DFT results

We ran r2SCAN+rVV10 on SbSiTe4 (space group C2/m) and found that its volume is 33.1 Å³ per atom.
We ran r2SCAN+U on CuNi4O5 (space group C2/m) and found that its G is 88 GPa and its tensile modulus is 230 GPa.
When cobalt(II) fluoride (CoF$_{2}$) (space group #205) is calculated with r2SCAN+U, the net magnetic moment μ is 0.00 μB/atom.
When Na$_{2}$ZrI$_{6}$ (space group #162) is calculated with r2SCAN+rVV10, the volume is 37.3 Å³ per atom.
We ran DFT-r2SCAN on Ti3CrMn2C (space group Fd-3m) and found that its G is 107 GPa and its tensile modulus is 248 GPa.
We ran r2SCAN+rVV10 on the (0001) surface of Zn2SnSb2Te (space group P3m1) and found that its specific surface energy is 0.41 J/m².
We ran r2SCAN+rVV10 on InSb2Se3 (space group P-3m1) and found that its density is 5.98 g/cc, its energy above the convex hull of competing phases is 25 meV/atom, its cohesive energy (E$_{coh}$) is 3.09 eV/atom and its density of states at the Fermi energy is 0.01 per eV per atom.
When Er$_{2}$NiAs$_{2}$ (space group #194) is calculated with DFT-r2SCAN (remark: 4f levels left out), the calculated E$_{g}$ is 0.00 eV.
When Sr3Co2O6 (space group C2/m) is calculated with r2SCAN+U, the E$_{f}$ is -2.26 eV/atom.
When Cr$_{2}$GeO$_{5}$ (space group #2) is calculated with r2SCAN+U+rVV10, the volume is 9.8 Å³ per atom.
We ran r2SCAN+U on Cu$_{2}$GeSiO$_{6}$ (space group #59) and found that its G is 27 GPa and its tensile modulus is 68 GPa.
We ran PBE0 on Ni3TeO6-type Mn$_{2}$FeWO$_{6}$ and found that its volume is 11.4 Å³ per atom.
When the (100) surface of LiB2H7 (space group P4122) is calculated with DFT-r2SCAN, the specific surface energy is 0.13 J/m².
We ran DFT-r2SCAN on Ta$_{2}$TcC$_{2}$(110) surface (space group #129) and found that its electron work function is 4.01 eV.
We ran PBEsol+DMFT at 600 K with a fixed double counting on Mg$_{3}$Ni$_{3}$Rh$_{8}$Ga$_{2}$ (space group #221) (double counting: fixed, kelvin: 600) and found that its minimum of the magnetic-ion character at the VBM and at the CBM (DMFT, 0 if gapless or if the gap is set by a wide band) is 0.00 %.
We ran DFT-r2SCAN on Hf$_{2}$IrAuGe$_{2}$ (space group #11) and found that its density is 14.42 g/cc, its energy above the convex hull of competing phases is 9 meV/atom, its cohesive energy (E$_{coh}$) is 5.88 eV/atom and its density of states at the Fermi energy is 0.13 per eV per atom.